According to HSE, La2Po5O13 (I-4m2, No. 119) has a formation energy of -1.46 eV per atom.
According to r²SCAN, LiMnIr6 (Fm-3m, No. 225) has a formation energy of -0.11 eV per atom.
At the r²SCAN+U level, triclinic cobalt metavanadate shows a formation energy of -2.12 eV per atom.
At the r²SCAN level, A15 W3Si shows a formation energy of -0.05 eV per atom.